Compound	Space group	System	Method	Result
orthorhombic SnZnSCl2	Cmcm, no. 63	+1.6% uniaxial strain along [001]	rev-vdW-DF2	energy relative to the unstrained cell 0.671 meV/atom; uniaxial stress, positive in tension 0.617 GPa
monoclinic C6H8N2O2	P21/c, no. 14	-1% biaxial strain in the (010) plane	rVV10	energy relative to the unstrained cell 0.212 meV/atom; mean in-plane stress, positive in tension -0.402 GPa